Calculated properties

| formula | space group | method | refractive index perpendicular to the c axis at 589 nm | refractive index at 589 nm for light polarized along c |
|---|---|---|---|---|
| Bi₂LaFr₃O₆ | P3̄m1 | r²SCAN+rVV10 shifted to the HSE06 gap | 2.07 | 2.01 |